DFT results

When (dimethylamino)trimethylsilane adsorbed on methylated amorphous SiO2 with 2.8 × 10¹⁴ Si-CH3/cm² and 1.4 × 10¹⁴ OH/cm² (SiOCH model) (1.45 nm² supercell) is calculated with transition-state theory on rev-vdW-DF2//r2SCAN+rVV10 (remark: not checked against measurements; one patch of a glass that a learned potential made; the slab may have a lower form), the Arrhenius activation energy of molecular desorption (250 °C) is 0.69 eV, the log10 of the rate constant of molecular desorption in s⁻¹ (150 °C) is 9.9, the log10 of the rate constant of molecular desorption in s⁻¹ (250 °C) is 11.5 and the log10 of the rate constant of molecular desorption in s⁻¹ (350 °C) is 12.6. When AlMe2Cl adsorbed on 4H-SiC(0001), with one OH on each top Si atom (not dissociated, surface concentration 1.02E14 cm-2) is calculated with r2SCAN+rVV10 (remark: not checked against measurements; an idealized termination; counts from the monomer, though the vapour can be largely dimers), the adsorption energy (negative if bound) is -1.03 eV. When the gas-phase reaction ZnCl2(thf) → ZnCl2 + THF (thf: tetrahydrofuran) is calculated with CCSD(T)//PBE0-D3(BJ) (remark: not checked against measurements), the bond dissociation enthalpy at 298 K is 87.2 kJ/mol. When a free-standing (001) film of 4 cation layers cut from θ (C2/m) Al2O3 (indexed on a 11.8 × 2.9 × 5.6 Å cell, bare) is calculated with r2SCAN+rVV10 (remark: not checked against measurements; it may have no barrier to the lower form; only metastable), the mean bond length of O bound to 2 cations (at the surface) is 1.77 Å, the mean Bader charge of O bound to 2 cations (at the surface) is -1.64 e, the mean bond length of O bound to 3 cations (at the surface) is 1.91 Å and the mean Bader charge of O bound to 3 cations (at the surface) is -1.65 e. We ran HSE06 + transition-state theory with a kT/h prefactor on an O vacancy near the interfaces of HfO2 over SiO2 on Si(001) (0.7 Å into the amorphous SiO2 from interface 1, the upper (001) face of Si against SiO2, total charge 0, reaction: Si-Si + HF → Si-F + H-Si) (remark: one path at one site in one model; an end point may not be fully relaxed; not checked against measurements) and found that its log10 of the zero-point-corrected reverse rate per second (at 125 °C) is -21.5 and its log10 of the zero-point-corrected reverse rate per second (at 400 °C) is -7.2. When a Mn_Pt center in Pt is calculated with RPBE, the local moment on the solute is 3.8 μB and the change in the total moment from the defect is 5.0 μB. When the aqueous cleavage of the Si-N bond of Si(OH)3-NHSi(OH)3 (a cluster model of silicon nitride) by HF (3 further explicit waters, etchant at 1 mol/L, associative path) is calculated with ωB97M-V/C-PCM//B3LYP-D4 (remark: this method missed its lab check; the change with temperature is unreliable; ωB97M-V's Si-N barriers are far below those from measured etch rates), the log10 of the Eyring rate per bond in s⁻¹ (80 °C, 1 mol/L of etchant) is 4.8. We ran r2SCAN+rVV10 on a 3-layer stack of H-MoTe2 in AbA BcB CaC stacking (stacking sequence read from the bottom up, capital letters denote anions) (remark: not checked against measurements) and found that its share of the conduction band minimum on layer 2 from the bottom is 0.00 % and its share of the conduction band minimum on layer 3 from the bottom is 0.00 %. When the reaction SiF4(g) → SiF3* + F* (dissociative adsorption; the two halves go to the two atoms of one dimer) at whichever two nearby dimer atoms give the lowest path (bare Si and bare Si) on 2×1 reconstruction of the clean Si(001) surface (2.36 nm² surface cell) is calculated with transition-state theory on r2SCAN+rVV10 (remark: this method missed its lab check on barriers), the log10 of the rate constant of crossing the barrier in s⁻¹ (from the adsorbed state, 800 °C) is 9.7. We ran r2SCAN+rVV10 on polar orthorhombic (Pca21) ZrO2 with Ba on 6.25% of the cation sites and W on 6.25% of the cation sites (stress-free, one Zr28Ba2W2O64 SQS, monodomain, 1 = long axis, 3 = polarization direction with fluorite as the nonpolar reference) (remark: not checked against measurements; functionals disagree widely) and found that its piezoelectric constant d33,f of a clamped film (along c) is -12.66 pm/V. When the reaction [C2H3O2]* + Mo(PhEt)2 → [C2H3O2]Mo(PhEt)* + PhEt (Mo(PhEt)2 = bis(ethylbenzene)molybdenum) at a full inhibitor layer of acetic acid (bound by AcOH + NH2* → C2H3O2* + NH3; 4.3 per nm²), less one molecule per cell, on a-Si3N4 with 4.3 NH2/nm² and 4.3 NH/nm² (1.16 nm² supercell, gas pressure 10 Pa) is calculated with transition-state theory on rev-vdW-DF2//r2SCAN+rVV10 (remark: not checked against measurements; from a constrained structure, not a true saddle; its edge-sharing tetrahedra may be unusually reactive; one patch of a glass that a learned potential made; the constraint may raise the top; the slab has a lower form; with estimated vibrations), the log10 of the net rate per site in s⁻¹, ignoring competing reactions (150 °C) is -16.3, the log10 of the net rate per site in s⁻¹, ignoring competing reactions (250 °C) is -13.8 and the log10 of the net rate per site in s⁻¹, ignoring competing reactions (350 °C) is -12.1. When the reaction BCl3(g) → BCl2* + Cl* (dissociative adsorption) at neighbouring atoms of two dimers in one row (bare Ge and bare Ge) on Si(001)-(2×1) with all other surface sites capped by H (2.36 nm² surface cell) is calculated with HSE06-D3(BJ)//r2SCAN+rVV10 (remark: not checked against measurements), the reaction energy (from the separated reactants to the product) is -1.99 eV. When the reaction Al-O + HF → Al-F + H-O of one molecule with one Al-O bond in a-Al2SiO5 (for a single site chosen for its low-energy transition state, bond length 1.72 Å, the Al under attack bound to 4 O and the departing O to 1 Si and 1 Al at 121° to that bond) is calculated with PBE0-D3(BJ) on r2SCAN+rVV10 geometries (remark: the same calculation in r2SCAN+rVV10 missed its lab check on reaction energies; a learned potential made the glass; other bonds change too; the search is unsure in glasses with a metal; the attacked bond doesn't fully break), the reaction energy (from the free gas and the empty glass, negative if favourable) is -1.42 eV. When an extra Ta atom in amorphous Cu50Ta50 (relaxed from the largest voids, mean over sites) is calculated with r2SCAN (remark: this method missed its lab check; a learned potential made the glass; other atoms move most in some hops; single hops understate the barrier to diffusion), the barrier of the easiest single hop is 1.38 eV. We ran HSE06 on r2SCAN geometries on an In atom (with a share of the trapped electrons; neighbours O at 2.08, 2.10 and 2.36 Å; nearest metal Zn at 2.93 Å; 3.27 Å from the defect) at an O vacancy holding one H (charge -1; as H on metal; the missing O was bonded to 2 In, 1 Ga and 1 Zn; nearest metals Zn at 1.6 Å, Ga at 2.2 Å, In at 2.4 Å, Ga at 3.1 Å and In at 3.3 Å) in amorphous InGaZnO4 (remark: such values missed their lab check, which had only other elements; a learned potential made the glass; metals trap two of the electrons, and in HSE06 such forms are almost never as stable as charge +1) and found that its quadrupole coupling C_Q of ¹¹⁵In is 487 MHz and its field-gradient asymmetry η is 0.48. We ran PBE0-D3(BJ)//ωB97X-D3(BJ) on gaseous SiH2(NsBu2) (name: (di-sec-butylamido)dihydridosilicon) (remark: not checked against measurements) and found that its vertical ionization energy is 6.71 eV, its adiabatic ionization energy is 5.99 eV, its vertical electron affinity is 0.25 eV, its adiabatic electron affinity is 1.08 eV and its anion vertical detachment energy is 1.81 eV. When a Ga atom (neighbours O at 1.82, 1.84 and 1.88 Å; H at 1.64 Å; nearest metal Zn at 2.97 Å; 1.64 Å from the defect) at an O vacancy holding one H (charge +1; as H on metal; the missing O was bonded to 1 Ga and 2 Zn; nearest metals Ga at 1.9 Å, Zn at 2.0 Å, Zn at 2.6 Å, Zn at 2.8 Å and Zn at 2.9 Å) in amorphous Ga-Zn oxide (Ga:Zn = 1:5) is calculated with r2SCAN (remark: not checked against measurements; a learned potential made the glass; includes a lasting rearrangement of the glass; without the cell's charged background, about 0.2 eV higher per unit of positive charge; with the core hole its sign may differ), the initial-state Ga 1s binding-energy shift (relative to its element's mean in the defect-free film) is 0.41 eV and the initial-state Ga 1s binding-energy shift (relative to the same atom without the defect) is 0.62 eV. When the model's 24 N atoms bonded to five Ti in the electrode in a stack of TiN(001)/m-HfO2(010)/TiN(001) stack with 3.7 extra O atoms per nm² is calculated with PBEsol on r2SCAN geometries (remark: atoms' shifts narrowly missed their lab check; one small model of the interface), the mean initial-state N 1s binding-energy shift (relative to the mean line inside the electrode) is -0.53 eV, the lowest initial-state N 1s binding-energy shift (relative to the mean line inside the electrode) is -0.65 eV and the highest initial-state N 1s binding-energy shift (relative to the mean line inside the electrode) is -0.40 eV. When the gas-phase abstraction Ru(EtCp)(dmpd) + H → Ru(cyclo[C(CH2CH2)CHCHCHCH])(dmpd) + H2 (dmpd: 2,4-dimethylpentadienyl) is calculated with ωB97X-D3(BJ), the reaction entropy at 298 K and 1 bar is 12.0 J/(mol K) and the zero-point contribution to the reaction enthalpy is -7.8 kJ/mol. When the reaction Ga* + F* + Sn(acac)2(g) → Ga(acac)* + SnF(acac)(g) at a top Ga atom (originally bonded to 5 F) on amorphous GaF3 (1.39 nm² surface cell) is calculated with rev-vdW-DF2//r2SCAN+rVV10 (remark: not checked against measurements; one site of one small amorphous model), the reaction energy of the ligand's uptake is -1.11 eV. We ran HSE06 (partly with r2SCAN force constants) + T-matrix on a Sb_Be center in bromellite (BeO) (q = +1) (remark: not checked against measurements; the defect's scattering is probably a little low; a weak resonance can come from the cell's size) and found that its resonant phonon-scattering frequency is 1.9 THz. We ran rev-vdW-DF2 on the reaction SiHI* → SiI* + H* on Si-terminated ZrSi2(021) (axes c < a < b) (remark: not checked against measurements) and found that its reaction energy (each species adsorbed separately) is -0.63 eV. When a pair of neutral Ne and Ga atoms in vacuum (zero of energy at infinitely separated atoms, lowest electronic state obtained) is calculated with scalar-relativistic PBE0 (remark: not checked against measurements), the interaction energy (1.6 Å apart) is 3.490 eV, the interaction energy (1.8 Å apart) is 1.709 eV, the interaction energy (2 Å apart) is 0.863 eV, the interaction energy (2.2 Å apart) is 0.435 eV, the interaction energy (2.4 Å apart) is 0.213 eV and the interaction energy (2.6 Å apart) is 0.099 eV. We ran r2SCAN on r2SCAN+rVV10 geometries on the reaction Si-O + H2O → Si-OH + H-O of one molecule with one Si-O bond in amorphous silicon oxyfluoride (SiOF) whose F atomic fraction is 7% (represented by Si36F8O68) (a single typical 1.62 Å bond between the attacked Si (bound to 4 O) and the leaving O (bound to 2 Si, bond angle 135°)) (remark: not checked against measurements; the glass is a bond-switching model) and found that its energy of the molecule beside the bond before it reacts (relative to the free gas and the empty glass) is -0.30 eV. We ran PBEsol + Boltzmann transport with a constant mean free path on hafnium phosphide (Hf3P2) in Pnma, #62 (r2SCAN-optimized geometry with lattice parameters b < c < a) (remark: the same calculation in r2SCAN missed its lab check) and found that its apparent carrier density from the size of the mean Hall coefficient at 295 K is 0.716 ×10²² cm⁻³ and its Hall mobility at 295 K per nm of mean free path is 3.20 cm²/(V s). When a Si_i center in baddeleyite-type HfO2 is calculated with r2SCAN, the Bader charge of the Si atom (defect charge +4) is 3.29 e, the Bader charge of the Si atom (defect charge +2) is 2.05 e and the Bader charge of the Si atom (defect charge 0) is 0.87 e. When BaPdGe3 in I4mm (r2SCAN structure) is calculated with HSE06, the product ρλ of resistivity and mean free path (constant mean free path, along a) is 14.2 ×10⁻¹⁶ Ω m², the product ρλ of resistivity and mean free path (constant mean free path, along c) is 22.7 ×10⁻¹⁶ Ω m² and the product ρλ of resistivity and mean free path (constant mean free path, from the conductivity's mean over directions) is 16.2 ×10⁻¹⁶ Ω m². We ran RPBE on grain-boundary Mn in fcc Cu (Σ9 asymmetric tilt, planes (111)/(-1-15), axis [1-10]) (one solute per 1.00 nm² of boundary area) (remark: the same calculation in r2SCAN missed its lab check) and found that its segregation energy from a substitutional site in bulk Cu (negative if bound) (most stable site) is -0.17 eV. We ran ωB97M-V//ωB97X-D3(BJ) on the gas-phase dissociation GeMe3(NC4H8)⁺ → GeMe3 + NC4H8⁺ (rearranged) (ligand: pyrrolidino) (remark: not checked against measurements) and found that its dissociation energy at 0 K is 1.43 eV. When a surface Ir atom (bonded to 9 Ir, and to Cl and Hf of the adsorbate; 0.1 Å above the adsorbate-free surface's top heavy atom) beside intact adsorbed HfCl4 on uncovered (111) face of iridium (adsorbate coverage of 0.98 per nm²) is calculated with r2SCAN on r2SCAN+rVV10 geometries, the Bader charge of Ir (ground state) is -0.03 e and the Bader charge of Ir (with the core hole, counting its charge) is -0.17 e. When vacancy-mediated migration of lithium in hafnium nitride (HfN) in Fm-3m, #225 (Hf-site substitutional–vacancy pair, vacancy also on the Hf site) is calculated with RPBE on r2SCAN geometries (remark: not checked against measurements), the solute-vacancy binding energy (positive if they attract) is -0.01 eV. We ran r2SCAN on Rh interstitial in a-Ta75Si25 (inserted into the largest voids, then relaxed, average over sites) (remark: not checked against measurements; a learned potential made the glass) and found that its solution energy (against bulk Rh) is -0.12 eV.